Relaxed structures from a DFT study of these cases:
- MoO2Br2 adsorbed on a disordered RuO2 layer on Ru(0001), with 3.8 OH per nm² (a model of ruthenium's native oxide)
- the reaction O-H* + MoO2Br2 → O-MoO2Br* + HBr on a disordered RuO2 layer on Ru(0001), with 3.8 OH per nm² (a model of ruthenium's native oxide)
- the reaction MoO2Br2 → MoO2Br* + Br* on a disordered RuO2 layer on Ru(0001), with 3.8 OH per nm² (a model of ruthenium's native oxide)
- the reaction O-H* + MoO2Br2 → O-MoOBr2(OH)* on a disordered RuO2 layer on Ru(0001), with 3.8 OH per nm² (a model of ruthenium's native oxide)

They can include metastable forms and reference structures, such as a clean host or a free molecule. Learned potentials proposed many of the starting structures, and made any amorphous part.

A slab (Br2H6MoO37Ru91, net moment 3.5 μB), relaxed in r2SCAN+rVV10 with the first 25 atoms held:
137
Lattice="13.485 0 0 -6.7425 11.6784 0 0 0 27.5" pbc="T T F"
Ru 1.348 0.779 6
Ru 4.045 0.779 6
Ru 6.742 0.779 6
Ru 9.44 0.779 6
Ru 12.136 0.779 6
Ru 0 3.114 6
Ru 2.697 3.114 6
Ru 5.394 3.114 6
Ru 8.091 3.114 6
Ru 10.788 3.114 6
Ru -1.348 5.45 6
Ru 1.348 5.45 6
Ru 4.045 5.45 6
Ru 6.742 5.45 6
Ru 9.44 5.45 6
Ru -2.697 7.786 6
Ru 0 7.786 6
Ru 2.697 7.786 6
Ru 5.394 7.786 6
Ru 8.091 7.786 6
Ru -4.045 10.121 6
Ru -1.348 10.121 6
Ru 1.348 10.121 6
Ru 4.045 10.121 6
Ru 6.742 10.121 6
Ru 5.39 1.56 8.032
Ru 1.339 3.898 8.02
Ru 4.036 3.901 8.04
Ru 9.43 3.876 8.02
Ru -2.682 6.228 8.017
Ru -0.019 6.244 8.029
Ru 2.73 6.239 8.049
Ru 8.071 6.239 8.046
Ru -4.043 8.547 8.034
Ru -1.341 8.57 8.045
Ru 1.358 8.571 8.044
Ru 6.742 8.558 8.018
Ru -5.374 10.92 8.037
Ru -2.699 10.887 8.039
Ru 0.011 1.534 8.072
Ru 10.776 1.542 8.082
Ru 2.663 1.559 8.071
Ru 8.096 1.551 8.082
Ru -1.362 3.896 8.051
Ru 6.741 3.879 8.052
Ru 5.408 6.214 8.071
Ru 4.072 8.593 8.072
Ru 0.007 10.892 8.072
Ru 2.711 10.89 8.11
Ru 5.39 10.913 8.057
Ru 9.434 5.43 10.019
Ru 1.346 5.522 10.019
Ru 6.686 0.754 10.127
Ru 4.036 0.862 10.093
Ru 5.362 3.088 10.104
Ru 8.116 3.06 10.143
Ru 10.746 3.094 10.065
Ru -0.03 3.193 10.066
Ru 2.609 3.167 10.116
Ru 6.771 5.36 10.136
Ru -2.688 7.749 10.079
Ru 5.428 7.703 10.15
Ru -0.012 7.791 10.112
Ru 2.776 7.786 10.107
Ru 8.166 7.787 10.113
Ru -3.99 10.066 10.1
Ru 6.822 10.255 10.055
Ru 9.42 0.849 10.222
Ru 12.165 0.841 10.177
Ru -1.303 5.447 10.157
Ru 4.1 5.449 10.151
Ru 1.25 10.013 10.191
Ru -1.305 10.12 10.154
Ru 1.303 0.83 10.27
Ru 4.249 10.065 10.281
O 2.606 10.758 11.412
O -0.634 4.282 11.738
O -2.695 9.924 11.819
O 9.505 5.189 11.93
O 3.994 1.282 11.973
O 8.771 2.338 11.975
O 1.191 6.04 11.988
O 6.575 0.593 12.07
O 12.056 1.218 12.137
O 2.241 3.466 12.093
O 5.664 7.416 12.06
O 8.469 7.711 12.105
O 2.983 7.919 12.073
O 6.874 4.828 12.241
Ru 6.819 8.941 12.238
O 5.09 10.008 12.186
O 1.316 1.054 12.303
Ru -3.927 11.497 12.341
Ru 4.115 3.231 12.355
O 4.165 5.248 12.383
Ru 6.538 11.406 12.352
Ru 6.817 2.485 12.493
Ru -2.98 8.074 12.612
Ru -2.165 5.543 12.708
Ru -0.244 7.474 12.654
Ru 1.747 9.375 12.775
Ru -0.786 10.481 12.815
O -5.419 10.277 12.926
Ru 0.823 4.487 13.131
O 10.959 3.673 13.231
Ru 8.234 5.913 13.206
Ru 2.662 6.384 13.239
Ru 5.787 5.964 13.465
O 5.297 2.718 13.605
O -1.398 8.702 13.552
O -0.545 5.821 13.771
O -3.399 6.597 13.803
O 1.289 7.767 13.823
Ru 11.913 2.1 13.894
Ru 9.392 2.792 13.899
O 0.712 10.512 13.868
O -2.45 11.255 13.88
O 10.241 0.94 14.011
O 0.037 3.026 13.954
H 4.52 0.467 14.188
O 8.469 4.371 14.234
H 7.698 0.905 14.339
O 7.632 1.878 14.329
O 7.122 7.068 14.288
O 12.731 0.245 14.399
O 4.255 6.783 14.473
O 2.249 4.82 14.568
Br 3.64 9.45 14.863
H -0.04 0.268 15.049
H 6.524 4.198 15.003
O 5.747 4.779 14.954
H 4.21 6.271 15.297
H 1.82 5.14 15.373
Mo 10.408 0.033 15.727
Br 10.79 2.943 16.089
O 8.915 0.176 16.487
O 11.596 0.02 16.934

A slab (Br2H6MoO37Ru91, net moment 2.3 μB), relaxed in r2SCAN+rVV10 with the first 25 atoms held:
137
Lattice="13.485 0 0 -6.7425 11.6784 0 0 0 27.5" pbc="T T F"
Ru 1.348 0.779 6
Ru 4.045 0.779 6
Ru 6.742 0.779 6
Ru 9.44 0.779 6
Ru 12.136 0.779 6
Ru 0 3.114 6
Ru 2.697 3.114 6
Ru 5.394 3.114 6
Ru 8.091 3.114 6
Ru 10.788 3.114 6
Ru -1.348 5.45 6
Ru 1.348 5.45 6
Ru 4.045 5.45 6
Ru 6.742 5.45 6
Ru 9.44 5.45 6
Ru -2.697 7.786 6
Ru 0 7.786 6
Ru 2.697 7.786 6
Ru 5.394 7.786 6
Ru 8.091 7.786 6
Ru -4.045 10.121 6
Ru -1.348 10.121 6
Ru 1.348 10.121 6
Ru 4.045 10.121 6
Ru 6.742 10.121 6
Ru 0.004 1.542 8.049
Ru 5.388 1.561 8.025
Ru 1.347 3.896 8.022
Ru 4.043 3.902 8.048
Ru 9.432 3.885 8.012
Ru -2.678 6.235 8.031
Ru -0.016 6.248 8.028
Ru 2.736 6.239 8.049
Ru -4.036 8.539 8.028
Ru 1.357 8.575 8.032
Ru 6.745 8.557 8.012
Ru -5.37 10.91 8.031
Ru 8.1 1.549 8.065
Ru 2.679 1.564 8.068
Ru 10.783 1.552 8.065
Ru -1.356 3.897 8.053
Ru 6.748 3.882 8.061
Ru 5.412 6.206 8.073
Ru 8.076 6.242 8.057
Ru -1.347 8.582 8.085
Ru 4.075 8.587 8.065
Ru -2.698 10.887 8.053
Ru -0.026 10.882 8.075
Ru 2.705 10.891 8.1
Ru 5.384 10.92 8.057
Ru 9.446 5.434 10.034
Ru 1.352 5.52 10.015
Ru 6.698 0.755 10.11
Ru 4.053 0.861 10.109
Ru 5.398 3.078 10.116
Ru 8.099 3.059 10.109
Ru 10.747 3.106 10.053
Ru -0.019 3.193 10.06
Ru 2.623 3.159 10.138
Ru 6.783 5.365 10.148
Ru 5.435 7.687 10.142
Ru -2.675 7.775 10.142
Ru 0.012 7.799 10.117
Ru 2.791 7.783 10.109
Ru 8.185 7.797 10.136
Ru -4.054 10.097 10.087
Ru 6.795 10.257 10.052
Ru 1.307 0.819 10.162
Ru 12.165 0.821 10.177
Ru 9.438 0.862 10.188
Ru -1.289 5.431 10.157
Ru 4.11 5.445 10.157
Ru 1.241 10.035 10.159
Ru 4.241 10.039 10.257
Ru -1.357 10.101 10.266
O 2.645 10.786 11.332
O -0.536 4.222 11.754
O 9.534 5.175 11.949
O 4.027 1.225 12.02
O 8.93 2.268 11.955
O 1.277 6.011 11.987
O 5.708 7.346 12.037
O 6.7 0.621 12.052
O 1.13 1.039 12.138
O 2.284 3.401 12.116
O 8.469 7.754 12.126
O 3.077 7.862 12.083
O -2.398 10.249 12.104
O 11.804 1.131 12.192
Ru 6.774 8.923 12.225
O 4.992 9.91 12.22
O 6.948 4.812 12.306
Ru -4.029 11.55 12.258
Ru 4.159 3.202 12.363
O 4.22 5.214 12.416
Ru 6.393 11.348 12.355
Ru 6.912 2.53 12.479
Ru -0.138 7.448 12.618
Ru 1.846 9.295 12.617
Ru -2.121 5.565 12.662
Ru -2.909 8.274 12.718
O -5.51 10.302 12.839
Ru -0.494 10.512 12.836
Ru 0.896 4.496 13.149
Ru 8.297 5.954 13.244
O 11.051 3.775 13.337
Ru 2.735 6.365 13.267
Ru 5.837 5.973 13.496
O -1.195 8.719 13.542
O 5.375 2.712 13.592
O -0.488 5.829 13.736
O -3.306 6.654 13.743
Ru 12.057 2.125 13.806
Ru 9.363 2.887 13.779
O 1.397 7.77 13.797
O 1.136 10.561 13.785
O 0.136 2.989 14.044
H 7.856 0.86 14.165
O 7.71 1.824 14.252
O 7.144 7.106 14.303
O 12.811 0.296 14.361
H 5.229 0.66 14.405
O 8.509 4.397 14.355
O 4.317 6.939 14.447
O -1.377 11.384 14.536
O 2.308 4.838 14.607
O -3.607 9.194 14.601
Br 2.621 0.688 14.785
H 5.384 11.458 14.806
O 10.555 1.993 14.901
H 6.508 4.202 15.043
O 5.753 4.812 14.998
H 4.275 6.552 15.333
H 1.886 5.157 15.416
Mo -2.738 10.293 15.62
Br -0.84 9.114 16.578
O -3.603 10.502 17.036

A slab (Br2H6MoO37Ru91, net moment 7.1 μB), relaxed in r2SCAN+rVV10 with the first 25 atoms held:
137
Lattice="13.485 0 0 -6.7425 11.6784 0 0 0 27.5" pbc="T T F"
Ru 1.348 0.779 6
Ru 4.045 0.779 6
Ru 6.742 0.779 6
Ru 9.44 0.779 6
Ru 12.136 0.779 6
Ru 0 3.114 6
Ru 2.697 3.114 6
Ru 5.394 3.114 6
Ru 8.091 3.114 6
Ru 10.788 3.114 6
Ru -1.348 5.45 6
Ru 1.348 5.45 6
Ru 4.045 5.45 6
Ru 6.742 5.45 6
Ru 9.44 5.45 6
Ru -2.697 7.786 6
Ru 0 7.786 6
Ru 2.697 7.786 6
Ru 5.394 7.786 6
Ru 8.091 7.786 6
Ru -4.045 10.121 6
Ru -1.348 10.121 6
Ru 1.348 10.121 6
Ru 4.045 10.121 6
Ru 6.742 10.121 6
Ru 2.682 1.571 8.04
Ru 5.394 1.566 8.04
Ru 1.336 3.894 8.018
Ru 4.037 3.899 8.043
Ru 9.43 3.882 8.019
Ru -2.682 6.228 8.034
Ru -0.027 6.243 8.03
Ru 2.732 6.24 8.049
Ru 1.354 8.563 8.025
Ru 6.744 8.56 8.019
Ru -5.386 10.901 8.031
Ru -2.695 10.902 8.041
Ru -0.003 1.549 8.056
Ru 10.78 1.531 8.078
Ru 8.102 1.552 8.071
Ru -1.361 3.896 8.053
Ru 6.742 3.882 8.053
Ru 5.406 6.21 8.07
Ru 8.073 6.239 8.058
Ru -4.046 8.554 8.072
Ru -1.352 8.568 8.055
Ru 4.07 8.591 8.074
Ru -0.002 10.899 8.054
Ru 2.716 10.894 8.098
Ru 5.397 10.904 8.078
Ru 9.433 5.417 10.043
Ru 1.344 5.509 10.01
Ru 1.356 0.773 10.083
Ru 4.02 0.814 10.08
Ru 6.689 0.751 10.117
Ru 2.607 3.146 10.122
Ru 5.367 3.086 10.117
Ru 8.096 3.06 10.128
Ru 10.741 3.088 10.054
Ru -0.037 3.185 10.07
Ru 6.76 5.355 10.139
Ru -2.672 7.733 10.132
Ru 5.421 7.697 10.143
Ru -0.006 7.797 10.111
Ru 2.777 7.781 10.113
Ru 8.147 7.772 10.143
Ru 1.255 10.025 10.13
Ru -3.972 10.107 10.109
Ru -1.304 10.148 10.118
Ru 6.825 10.216 10.093
Ru 9.426 0.854 10.22
Ru 12.179 0.852 10.191
Ru -1.315 5.428 10.175
Ru 4.089 5.426 10.151
Ru 4.23 10.045 10.298
O 2.594 10.756 11.382
O -0.674 4.186 11.805
O 8.866 2.242 11.942
O 6.564 0.535 12.039
O 9.478 5.063 11.962
O 1.186 5.988 11.961
O 5.639 7.363 12.046
O -3.086 10.066 11.957
O 1.303 0.77 12.061
O 3.895 1.11 12.052
O 11.986 1.2 12.136
O 2.198 3.336 12.083
O 8.358 7.643 12.149
O 2.995 7.835 12.083
O 6.854 4.751 12.248
Ru 6.753 8.901 12.282
O 4.987 9.936 12.253
Ru 6.844 2.415 12.435
Ru 4.06 3.096 12.355
O 4.139 5.16 12.372
Ru 6.42 11.346 12.37
Ru -0.268 7.42 12.605
Ru -3.17 8.132 12.619
Ru 1.7 9.277 12.613
Ru -2.193 5.472 12.701
Ru -0.847 10.428 12.758
Ru -3.958 11.562 13.008
Ru 0.839 4.468 13.105
O -5.616 10.245 13.142
Ru 8.195 5.808 13.242
Ru 2.642 6.324 13.235
O -1.476 8.648 13.418
O 5.333 2.638 13.54
Ru 5.742 5.91 13.454
O -0.539 5.79 13.726
O -3.426 6.579 13.748
O 0.739 10.457 13.707
O 10.977 3.853 13.751
O 1.271 7.739 13.762
Ru 9.398 2.712 13.87
Ru 11.743 2.043 13.999
H 7.792 0.765 14.111
O 0.159 2.799 14.071
O -2.28 11.105 14.085
O 10.174 1.001 14.162
O 7.646 1.726 14.213
O 8.334 4.211 14.29
O 7.103 6.959 14.323
O 12.905 0.395 14.436
O 4.238 6.895 14.405
O 2.314 1.12 14.492
O 2.335 4.721 14.481
H 4.73 0.225 14.565
O 5.62 4.736 14.942
H 6.364 4.111 14.975
H 5.747 11.457 15.057
H 4.194 6.522 15.298
H 2 4.875 15.376
Mo 0.999 1.776 15.481
Br 11.862 2.541 16.441
O 1.715 2.938 16.456
Br -5.91 11.605 17.107

A slab (Br2H6MoO37Ru91, net moment 4.8 μB), relaxed in r2SCAN+rVV10 with the first 25 atoms held:
137
Lattice="13.485 0 0 -6.7425 11.6784 0 0 0 27.5" pbc="T T F"
Ru 1.348 0.779 6
Ru 4.045 0.779 6
Ru 6.742 0.779 6
Ru 9.44 0.779 6
Ru 12.136 0.779 6
Ru 0 3.114 6
Ru 2.697 3.114 6
Ru 5.394 3.114 6
Ru 8.091 3.114 6
Ru 10.788 3.114 6
Ru -1.348 5.45 6
Ru 1.348 5.45 6
Ru 4.045 5.45 6
Ru 6.742 5.45 6
Ru 9.44 5.45 6
Ru -2.697 7.786 6
Ru 0 7.786 6
Ru 2.697 7.786 6
Ru 5.394 7.786 6
Ru 8.091 7.786 6
Ru -4.045 10.121 6
Ru -1.348 10.121 6
Ru 1.348 10.121 6
Ru 4.045 10.121 6
Ru 6.742 10.121 6
Ru 5.386 1.564 8.039
Ru 1.343 3.897 8.029
Ru 4.041 3.887 8.05
Ru 9.438 3.886 8
Ru -2.681 6.225 8.027
Ru -0.022 6.24 8.036
Ru 8.078 6.242 8.049
Ru -4.047 8.546 8.046
Ru -1.353 8.569 8.049
Ru 1.349 8.564 8.031
Ru 6.741 8.558 8.021
Ru -5.375 10.914 8.036
Ru -2.704 10.896 8.039
Ru -0.001 10.888 8.044
Ru 0.003 1.539 8.072
Ru 10.788 1.545 8.069
Ru 2.671 1.579 8.084
Ru 8.1 1.551 8.053
Ru -1.361 3.894 8.06
Ru 6.739 3.885 8.063
Ru 2.726 6.226 8.052
Ru 5.402 6.212 8.068
Ru 4.074 8.589 8.062
Ru 2.711 10.888 8.096
Ru 5.394 10.917 8.074
Ru 9.432 5.408 10.037
Ru 1.332 5.527 10.034
Ru 6.683 0.745 10.105
Ru 4.032 0.87 10.116
Ru 5.44 3.063 10.143
Ru 8.077 3.077 10.08
Ru 10.727 3.085 10.059
Ru -0.034 3.19 10.075
Ru 6.765 5.38 10.126
Ru -2.701 7.734 10.094
Ru -0.025 7.797 10.107
Ru 2.764 7.794 10.08
Ru 8.152 7.781 10.139
Ru 1.249 10.024 10.132
Ru -3.985 10.064 10.104
Ru -1.301 10.124 10.137
Ru 6.825 10.249 10.066
Ru 1.323 0.825 10.204
Ru 9.452 0.848 10.191
Ru 12.172 0.811 10.198
Ru 2.593 3.169 10.189
Ru -1.309 5.437 10.178
Ru 4.099 5.438 10.167
Ru 5.413 7.686 10.152
Ru 4.251 10.055 10.278
O 2.598 10.768 11.379
O -0.616 4.265 11.791
O -2.777 9.843 11.822
O 6.549 0.414 12.004
O 3.987 1.29 12.003
O 9.098 2.139 11.985
O 9.465 5.083 11.955
O 1.133 6.116 11.996
O 2.939 7.993 12.038
O 2.116 3.47 12.099
O 5.651 7.406 12.073
O 1.294 0.997 12.244
O 11.908 1.138 12.231
O 6.827 4.941 12.166
O 8.379 7.639 12.166
O 5.051 9.976 12.22
Ru 7.028 2.243 12.326
Ru 6.782 8.945 12.252
Ru 3.992 3.248 12.391
O 4.054 5.304 12.385
Ru 6.502 11.369 12.382
Ru -3.926 11.488 12.366
Ru -3.073 8.013 12.648
Ru -2.2 5.506 12.723
Ru -0.337 7.511 12.676
Ru 1.652 9.399 12.659
Ru -0.859 10.355 12.808
O -5.427 10.254 12.918
Ru 0.803 4.587 13.174
Ru 2.605 6.512 13.242
O 5.586 2.826 13.254
Ru 8.171 5.844 13.254
O 10.996 3.745 13.449
Ru 5.677 6.017 13.431
O -1.515 8.656 13.63
Ru 9.352 2.754 13.824
O -0.591 5.868 13.804
O -3.466 6.501 13.828
O 1.245 7.87 13.813
O 0.711 10.528 13.824
Ru 12.057 2.116 13.868
O -2.513 11.148 13.867
O 0.1 3.048 14.076
H 7.849 0.639 14.159
O 7.73 1.612 14.187
O 8.307 4.191 14.239
H 4.418 0.328 14.288
O 4.216 7.111 14.32
O 12.92 0.318 14.382
O 7.07 6.877 14.436
H 5.682 3.791 14.676
O 2.149 5.15 14.727
H 0.268 0.463 14.854
Br 3.225 2.345 14.881
O 10.569 1.908 14.965
O 5.326 4.652 14.975
H 4.129 6.967 15.287
H 1.579 5.576 15.39
Mo 3.951 4.433 16.478
O 3.984 6.109 16.786
O 4.961 3.697 17.585
Br 1.782 3.917 17.56

A slab (Br2H6MoO37Ru91, net moment 4.9 μB), relaxed in r2SCAN+rVV10 with the first 25 atoms held:
137
Lattice="13.485 0 0 -6.7425 11.6784 0 0 0 27.5" pbc="T T F"
Ru 1.348 0.779 6
Ru 4.045 0.779 6
Ru 6.742 0.779 6
Ru 9.44 0.779 6
Ru 12.136 0.779 6
Ru 0 3.114 6
Ru 2.697 3.114 6
Ru 5.394 3.114 6
Ru 8.091 3.114 6
Ru 10.788 3.114 6
Ru -1.348 5.45 6
Ru 1.348 5.45 6
Ru 4.045 5.45 6
Ru 6.742 5.45 6
Ru 9.44 5.45 6
Ru -2.697 7.786 6
Ru 0 7.786 6
Ru 2.697 7.786 6
Ru 5.394 7.786 6
Ru 8.091 7.786 6
Ru -4.045 10.121 6
Ru -1.348 10.121 6
Ru 1.348 10.121 6
Ru 4.045 10.121 6
Ru 6.742 10.121 6
Ru 5.387 1.56 8.029
Ru 1.336 3.901 8.022
Ru 4.036 3.904 8.038
Ru 9.431 3.877 8.024
Ru -2.68 6.224 8.023
Ru -0.02 6.244 8.033
Ru 2.729 6.238 8.049
Ru -4.043 8.543 8.036
Ru -1.347 8.567 8.044
Ru 1.354 8.572 8.037
Ru 6.742 8.557 8.016
Ru -5.375 10.917 8.032
Ru -2.703 10.89 8.034
Ru 0.007 1.538 8.069
Ru 10.78 1.54 8.084
Ru 2.671 1.564 8.07
Ru 8.099 1.551 8.077
Ru -1.361 3.898 8.056
Ru 6.742 3.878 8.054
Ru 5.41 6.213 8.074
Ru 8.073 6.235 8.052
Ru 4.073 8.594 8.07
Ru 0.003 10.894 8.064
Ru 2.716 10.891 8.108
Ru 5.392 10.911 8.064
Ru 9.434 5.421 10.034
Ru 1.344 5.525 10.025
Ru 6.682 0.755 10.114
Ru 4.038 0.866 10.104
Ru 5.362 3.089 10.102
Ru 8.115 3.054 10.142
Ru 10.748 3.09 10.069
Ru -0.032 3.186 10.068
Ru 2.611 3.173 10.118
Ru 6.769 5.357 10.143
Ru -2.691 7.735 10.083
Ru 5.429 7.702 10.149
Ru -0.012 7.8 10.11
Ru 2.771 7.79 10.098
Ru 8.165 7.779 10.119
Ru -3.988 10.059 10.097
Ru -1.308 10.133 10.144
Ru 6.83 10.249 10.056
Ru 1.322 0.83 10.211
Ru 9.423 0.844 10.219
Ru 12.182 0.831 10.191
Ru -1.304 5.447 10.186
Ru 4.099 5.455 10.154
Ru 1.245 10.022 10.171
Ru 4.256 10.061 10.294
O 2.603 10.766 11.396
O -0.639 4.25 11.761
O -2.749 9.847 11.817
O 9.48 5.108 11.948
O 6.547 0.601 12.042
O 3.988 1.316 11.98
O 8.758 2.317 11.981
O 1.19 6.047 11.996
O 2.23 3.486 12.097
O 5.675 7.411 12.055
O 8.456 7.655 12.11
O 2.955 7.935 12.054
O 1.345 1.033 12.236
O 12.088 1.205 12.17
Ru 6.833 8.93 12.239
O 5.111 10 12.226
O 6.844 4.809 12.267
Ru -3.897 11.502 12.335
Ru 4.102 3.269 12.355
O 4.149 5.287 12.396
Ru 6.571 11.384 12.359
Ru 6.796 2.493 12.478
Ru -0.28 7.46 12.636
Ru -2.998 7.998 12.622
Ru -2.185 5.443 12.73
Ru 1.685 9.364 12.727
Ru -0.847 10.433 12.744
O -5.379 10.25 12.897
Ru 0.821 4.501 13.141
Ru 8.224 5.858 13.231
Ru 2.662 6.439 13.249
O 10.948 3.57 13.32
Ru 5.77 5.989 13.483
O -1.426 8.68 13.548
O 5.289 2.751 13.603
O -0.565 5.81 13.768
O -3.411 6.518 13.818
O 1.246 7.795 13.812
O 0.681 10.584 13.794
Ru 9.34 2.729 13.923
O -2.453 11.241 13.858
O 10.264 0.772 14.013
Ru 12.032 2.047 13.953
O 0.056 3.053 14.01
H 4.54 0.455 14.146
H 7.603 0.816 14.192
O 3.114 9.633 14.241
O 7.586 1.789 14.292
O 8.429 4.307 14.276
O 7.14 7.049 14.303
O 13.154 0.398 14.357
O 4.262 6.947 14.44
O 2.262 4.87 14.566
H 6.407 4.197 15.029
O 5.673 4.832 14.99
H 6.096 11.49 15.065
Mo 3.347 11.067 15.187
H 4.208 6.538 15.316
H 1.843 5.17 15.384
Br 10.81 2.774 16.105
O 4.771 10.81 16.064
Br 1.604 11.301 16.817

A slab (H6O35Ru91, net moment 1.3 μB), relaxed in r2SCAN+rVV10 with the first 25 atoms held:
132
Lattice="13.485 0 0 -6.7425 11.6784 0 0 0 27.5" pbc="T T F"
Ru 1.348 0.779 6
Ru 4.045 0.779 6
Ru 6.742 0.779 6
Ru 9.44 0.779 6
Ru 12.136 0.779 6
Ru 0 3.114 6
Ru 2.697 3.114 6
Ru 5.394 3.114 6
Ru 8.091 3.114 6
Ru 10.788 3.114 6
Ru -1.348 5.45 6
Ru 1.348 5.45 6
Ru 4.045 5.45 6
Ru 6.742 5.45 6
Ru 9.44 5.45 6
Ru -2.697 7.786 6
Ru 0 7.786 6
Ru 2.697 7.786 6
Ru 5.394 7.786 6
Ru 8.091 7.786 6
Ru -4.045 10.121 6
Ru -1.348 10.121 6
Ru 1.348 10.121 6
Ru 4.045 10.121 6
Ru 6.742 10.121 6
Ru 5.387 1.561 8.03
Ru 1.338 3.898 8.025
Ru 4.035 3.901 8.04
Ru 9.432 3.879 8.014
Ru -2.681 6.226 8.023
Ru -0.019 6.244 8.033
Ru -4.043 8.546 8.039
Ru 1.355 8.568 8.035
Ru 6.743 8.558 8.016
Ru -5.371 10.917 8.037
Ru -2.699 10.888 8.041
Ru 0.005 1.536 8.068
Ru 8.097 1.548 8.068
Ru 10.781 1.545 8.073
Ru 2.665 1.564 8.074
Ru -1.36 3.895 8.057
Ru 6.745 3.882 8.062
Ru 2.73 6.235 8.052
Ru 5.41 6.207 8.074
Ru 8.074 6.237 8.054
Ru -1.343 8.571 8.05
Ru 4.073 8.591 8.064
Ru 0 10.892 8.062
Ru 2.713 10.889 8.104
Ru 5.393 10.914 8.066
Ru 9.438 5.42 10.034
Ru 1.345 5.527 10.027
Ru 6.684 0.756 10.115
Ru 4.033 0.873 10.099
Ru 5.386 3.088 10.107
Ru 8.096 3.059 10.117
Ru 10.742 3.094 10.058
Ru -0.032 3.191 10.074
Ru 2.601 3.169 10.135
Ru 6.774 5.362 10.147
Ru -2.687 7.745 10.088
Ru 5.429 7.696 10.139
Ru -0.013 7.796 10.114
Ru 2.776 7.793 10.095
Ru 8.166 7.783 10.125
Ru -3.993 10.065 10.104
Ru 6.827 10.252 10.06
Ru 1.304 0.835 10.231
Ru 12.162 0.811 10.185
Ru 9.431 0.852 10.202
Ru -1.302 5.438 10.166
Ru 4.102 5.454 10.159
Ru 1.25 10.027 10.151
Ru -1.301 10.123 10.159
Ru 4.257 10.051 10.282
O 2.609 10.763 11.389
O -0.578 4.274 11.768
O -2.701 9.928 11.82
O 6.572 0.585 12.049
O 3.986 1.315 11.975
O 8.864 2.196 11.958
O 9.5 5.14 11.952
O 1.198 6.091 11.995
O 5.694 7.395 12.039
O 2.241 3.476 12.105
O 8.459 7.674 12.121
O 2.982 7.969 12.065
O 11.883 1.102 12.207
Ru 6.82 8.93 12.247
O 5.079 9.961 12.226
O 1.284 1.031 12.263
Ru 4.112 3.278 12.342
O 6.885 4.808 12.288
Ru -3.926 11.517 12.336
O 4.16 5.294 12.401
Ru 6.517 11.359 12.37
Ru 6.844 2.49 12.462
Ru -2.991 8.075 12.626
Ru -2.154 5.524 12.707
Ru -0.26 7.492 12.665
Ru 1.703 9.387 12.685
Ru -0.795 10.491 12.817
O -5.402 10.269 12.917
Ru 0.865 4.558 13.152
O 10.99 3.69 13.271
Ru 8.249 5.891 13.251
Ru 2.671 6.456 13.25
Ru 5.791 5.998 13.483
O 5.323 2.754 13.566
O -1.415 8.718 13.566
Ru 12.061 2.114 13.807
Ru 9.312 2.815 13.771
O -0.538 5.838 13.78
O -3.386 6.571 13.807
O 1.3 7.833 13.819
O 0.752 10.542 13.825
O -2.468 11.279 13.878
O 0.122 3.029 14.051
H 4.511 0.498 14.16
H 7.735 0.814 14.16
O 7.64 1.783 14.245
O 8.444 4.323 14.339
O 7.134 7.078 14.308
O 12.894 0.309 14.372
O 4.282 7.003 14.413
O 2.279 4.92 14.6
H 0.243 0.446 14.841
O 10.556 1.976 14.886
H 6.389 4.184 15.016
O 5.674 4.84 14.987
H 4.228 6.634 15.307
H 1.851 5.246 15.404
